Simulation summary

Calculations on an O atom (bonded to 3 Ga; 3.84 Å from the defect) at interstitial H (charge +1; as a hydroxyl; nearest metals Ga at 2.3 Å, Ga at 2.4 Å, In at 2.6 Å, Ga at 3.0 Å and Ga at 3.0 Å) in a-InGaZnO4 obtained at a quenching rate of 3 K ps⁻¹ with LAK on r2SCAN geometries (remark: such values missed their lab check; a learned potential made the glass) yield a ¹⁷O quadrupole coupling constant (C_Q) of 4.33 MHz.